Calculated properties

With DFT-PBEsol, we obtain for Ca2ZrPbO6 (C2/m) an average volume per atom of 13.4 Å³/atom.
With DFT-r2SCAN, we obtain for IrSi2 (C2/m) an average volume per atom of 14.8 Å³/atom.
Calculations on Co8FeAg (P2/m) ((1+1) SL) with DFT-r2SCAN yield an average volume per atom of 11.6 Å³/atom.
With PET-OMat-S (machine-learned potential), we obtain for ordered TlKSe0.5S0.5 (P2_1/c) ((2+2) SL) an average volume per atom of 33.8 Å³/atom.
With SG4, we obtain for Mg2TiVIr2Zn2 (Pmn2_1) ((2+2) SL) an average volume per atom of 14.5 Å³/atom.
Calculations on MoPdPt (Cmmm) ((1+1) SL) with HSE03 yield an average volume per atom of 14.9 Å³/atom.
With PET-MAD-S 1.6 (machine-learned potential), we obtain for ordered InAl0.5Ga0.5NAs (Pc) ((2+2) SL) an average volume per atom of 18.9 Å³/atom.
Calculations on ordered Hf0.5Zr0.5Ge2 (Amm2) ((1+1) SL) with PET-MAD-S 1.6 (machine-learned potential) yield an average volume per atom of 18.0 Å³/atom.